Simulation summary

crystal & space group & case & method & remark & result \\
\hline
Bi$_4$Sb$_4$Se$_7$STe$_4$ & - & 2D sheet & DFT (PBEsol) & doubtful & valence band maximum below the vacuum level 5.6 eV \\
tetragonal BaSrHfZrO$_6$ (100) surface & I-4 & 5.9 Å thick layer & DFT (PBE) & - & specific surface energy 0.9 J/m² \\
tetragonal Si$_5$C$_3$Ge$_2$ & I-4m2 & - & PBE+D3(BJ) & - & bulk modulus K 138 GPa \\
HfTa2O6 & I4/mmm & (100) surface, 5.3 Å film & DFT (PBEsol) & - & mean nearest-neighbor separation 2.090 Å; slab thickness between the outermost nuclei 3.581 Å; minimum nearest-neighbour distance 2.018 Å \\
rutile vanadium dioxide (001) surface & P4$_2$/mnm & 7.0 Å thick layer & DFT (r2SCAN) & - & magnetization M 0.2 μB/atom \\
trigonal InAlNSb (11-20) surface & P3m1 & 5.8 Å thick layer & DFT (PBEsol) & - & mean nearest-neighbor separation 2.103 Å; slab thickness between the outermost nuclei 4.968 Å; minimum nearest-neighbour distance 1.799 Å \\
wurtzite InN & P63mc & (11-20) surface, 8.8 Å film & DFT (PBE) & - & valence band maximum below the vacuum level 5.3 eV \\
hexagonal molybdenum disilicide & - & vanadium substitutional on Mo, dopant: V, 16.7% & DFT (r2SCAN) & doubtful: the moment doesn't fit the electron count, so bands are partly filled on this k-mesh & total spin magnetic moment of the cell 0.501 μ_B; highest spin magnetic moment among all atomic sites 0.308 μ_B \\